DFT results

crystal; space group; method; remark; largest atomic moment [μB]; magnetisation [T]; size of the spin polarisation at Fermi level [%]; lead of parallel spins over the best other order [meV per magnetic atom]
CoRuSiSr6; P21/m; r²SCAN; -; 1.80; 0.00; 0.00; -38
Ca3O5Ru; P-1; r²SCAN; the magnetic order is undecided; 1.20; 0.20; 100; 1